Compound & Space group & Case & Theory & Remark & Result \\
\hline
reduced-density amorphous InGaZnO$_4$ (ρ = 4.75 g cm⁻³) & - & O atom (bonded to 1 In and 2 Ga; 2.91 Å from the defect) at an O vacancy holding one H (charge +1; as H on metal; the missing O was bonded to 3 In; nearest metals In at 2.0 Å, In at 2.2 Å, In at 2.3 Å, Ga at 3.2 Å and Zn at 3.6 Å) & LAK on r²SCAN geometries & such values missed their lab check; a learned potential made the glass & C_Q(¹⁷O) 5.65 MHz \\
methylated amorphous SiO$_2$ with 2.8 Si-CH$_3$/nm² and 1.4 OH/nm² (model of SiOCH) & - & reaction O-H* + HfCpCl3 → O-HfCl3* + CpH (HfCpCl3 = trichloro(cyclopentadienyl)hafnium), 1.45 nm² cell, gas at 10 Pa & transition-state theory on optB88-vdW//r²SCAN+rVV10 & r2SCAN+rVV10 missed its lab check on sticking probabilities; one patch of a glass that a learned potential made; the slab may have a lower form; with estimated vibrations & log10[k(250 °C)/s⁻¹] for the adsorbed precursor state reacting 3.9 \\
SiMe3(NMe2) adsorbed on amorphous HfO2 with 6.7 OH per nm² & - & coverage 0.84 per nm², intact & r²SCAN+rVV10 & one small patch, and a learned potential made the glass & sum of the net atomic Bader charges over the adsorbate 0.02 e; vacuum energy level shift on adsorption -0.34 eV \\
Mo & Im$\bar{3}$m & bismuth at a substitutional site & PBEsol + defect scattering theory & - & dρ_0/dc (c → 0) 6.89 μΩ cm per at.% \\
BuSH adsorbed on bare Rh(111) & - & coverage 1.01 per nm², reacted: split into C4H9S (on Rh) and H (on Rh), 1 S-H bond opened & rev-vdW-DF2 & the same calculation in r2SCAN+rVV10 missed its lab check; other products may be lower & ΔE$_{ads}$, reactive, from the gas phase (exothermic < 0) -2.78 eV \\
Ni(100) surface carrying 16.7 adsorbed sulfur atoms per nm², with no termination before adsorption & - & removal of one surface atom as Ni(g), 0.96 nm² cell & RPBE//r²SCAN+rVV10 & not checked against measurements; a rebuilt layer, which a real surface needn't reach; an upper bound; its electronic state is in doubt & ΔE$_{removal}$ at the most favorable site found, with any ligands drawn from the surface 3.88 eV \\
CH$_3$CH$_2$CH$_3$* dissociation to CH$_3$CH$_2$CH$_2$* + H* at the (0001) surface of ruthenium & - & - & r²SCAN+rVV10//rev-vdW-DF2 & not checked against measurements & energy of reaction with all species adsorbed separately -0.40 eV \\